Calculated properties

TaNb2VC2 [P3m1], (11-20) surface, 9.2 Å film by HISS+SOC => work function 3.34 eV
HfZr<sub>3</sub>Al<sub>2</sub>C<sub>2</sub> [No. 156] by r²SCAN+SOC => DOS within ~0.4 eV of E<sub>F</sub> 0.325 states/eV per atom
Y5Sc4In4 [P-1], Hf substituting for Sc, 1 in 8 by optB88-vdW (remark: doubtful: it includes the strain energy of another functional's geometry) => ΔE<sub>sub</sub> 0.49 eV
Cs<sub>4</sub>AgI<sub>3</sub> [No. 65], Zn substitutional on Ag, 1 of 4 replaced by HSE06 hybrid DFT (remark: doubtful: two programs disagree under PBEsol) => highest spin moment of any atom 0.361 Bohr magnetons
ordered Hf<sub>0.5</sub>Zr<sub>0.5</sub>N [No. 187] by HSE06 hybrid DFT => DOS within ~0.4 eV of E<sub>F</sub> 0.206 states/eV per atom, G<sub>VRH</sub> 170.3 GPa, Hill Young's modulus E<sub>H</sub> 423.2 GPa, elastic constant C<sub>11</sub> 545.6 GPa, elastic constant C<sub>12</sub> 155.0 GPa, elastic constant C<sub>13</sub> 117.5 GPa
LiTl<sub>2</sub>TiCl<sub>6</sub> [No. 148] by r²SCAN+rVV10 => net magnetization 0.10 Bohr magnetons per atom
Mn<sub>2</sub>Ge [No. 69] by DFT (PBEsol) => DOS within ~0.4 eV of E<sub>F</sub> 0.989 states/eV per atom, spin polarization near E<sub>F</sub> 18.38 %, highest spin moment of any atom 2.343 Bohr magnetons
Zr<sub>6</sub>SiSb<sub>2</sub> [No. 189] by PET-MAD-S 1.6 (machine-learned potential) => elastic constant C<sub>44</sub> 59.53 GPa, Voigt-Reuss-Hill Poisson ratio ν<sub>VRH</sub> 0.296, longitudinal sound velocity v<sub>l</sub> (polycrystalline) 4.982 km/s, aggregate shear-wave velocity V<sub>S</sub> 2.684 km/s, Θ<sub>D</sub> (elastic) 318.7 K
NaIBr<sub>2</sub> [No. 194], (11-20) surface, 11.5 Å thick by HSE06 hybrid DFT => E<sub>vac</sub> − E<sub>CBM</sub> 4.18 eV
CaY<sub>2</sub>Au<sub>2</sub>CuIn<sub>3</sub> [No. 38], (110) surface, 3.6 Å thick by HSE06 hybrid DFT => DOS within ~0.2 eV of E<sub>F</sub> 0.562 states/eV per atom
YTiNbIr2 [I-4m2], Pt substituting for Ir, 1 in 10 by BEEF-vdW (remark: doubtful: it includes the strain energy of another functional's geometry) => ΔE<sub>sub</sub> 0.02 eV
In<sub>4</sub>GaP<sub>2</sub>Sb<sub>3</sub> [No. 1], neutral P monovacancy (next to 4 In), pure-element reservoirs, 30-atom supercell by r²SCAN+D3(BJ) => defect formation energy 2.52 eV
Ag2Al [C2/c], (001) surface, 6.9 Å film by DFT (PBEsol) (remark: doubtful) => DOS within ~0.2 eV of E<sub>F</sub> 0.519 states/eV per atom
tetragonal Cr<sub>2</sub>B, (101) surface, 11.4 Å thick by DFT (PBEsol) => DOS within ~0.2 eV of E<sub>F</sub> 0.951 states/eV per atom
2H delafossite AgAlO<sub>2</sub>, Fe substitutional on Al, 1 of 8 replaced by r2SCAN meta-GGA => ΔE<sub>sub</sub> 4.52 eV
Ca<sub>2</sub>AuGe<sub>2</sub> [No. 12] by r2SCAN meta-GGA => length of lattice vector a 10.73 angstrom, unit-cell edge length b 4.458 angstrom, unit-cell parameter c 10.78 angstrom, theoretical density 6.192 g/cm³, mean nearest-neighbour distance 2.770 angstrom, β (conventional cell) 118.5 degrees
V3Al [P4/mmm], Ta substituting for V (9-fold site), 4.17% Ta by HSE06 hybrid DFT => DOS within ~0.4 eV of E<sub>F</sub> 0.531 states/eV per atom
ordered PbS<sub>0.6</sub>Te<sub>0.4</sub> [No. 166] by r2SCAN meta-GGA => ΔH<sub>f</sub> -0.60 eV per atom
TiNb<sub>3</sub> [No. 225], (110) surface, 9.2 Å thick by HSE06 hybrid DFT (remark: doubtful: it includes the strain energy of another functional's geometry) => surface formation energy 2.10 J/m2
Ca<sub>3</sub>InO [No. 194], (11-20) surface, 13.7 Å thick by HISS => work function 3.43 eV
K5H4F [Immm], (100) surface, 3.9 Å film by HSE06 hybrid DFT => calculated E<sub>g</sub> (direct) 3.589 eV
InCrO<sub>2</sub> [No. 166], Hg substitutional on In, 1 of 7 replaced by PBEsol+DMFT => largest local d moment surviving at long times in the paramagnet 2.908 Bohr magnetons, max. instantaneous d moment 3.058 Bohr magnetons
Y3Sc7, (100) film, about 8 Å thick ({110} on the underlying cubic axes), with Zr for the outermost Sc by HSE06 hybrid DFT => calculated bandgap energy 0.00 eV
Li2YO6I [R-3], (11-20) surface, 5.1 Å film by HISS => E<sub>vac</sub> − E<sub>VBM</sub> 7.79 eV